Calculated properties

r²SCAN+rVV10 run on α-quartz SiO2(0001) surface at a geminal hydroxyl coverage of 9.7 nm⁻², N atom (in C12H31N4W; bonded to 2 C and W) of reacted W(NtBu)2(NMe2)2 (turned into C12H31N4W (with H from the slab, on O)), adsorbed at an areal density of 0.70/nm² (remark: other products may be lower) finished: nitrogen–carbon bond length = 1.45 Å, nitrogen–tungsten bond length = 1.99 Å, height h above the top non-H atom of the adsorbate-free slab = 2.2 Å
r²SCAN+rVV10 run on gaseous tris(dimethylamido)indium (In(NMe2)3), N atom (bonded to 2 C and In; one of 3 alike), one molecule in free space finished: nitrogen–carbon bond length = 1.45 Å, nitrogen–indium bond length = 2.04 Å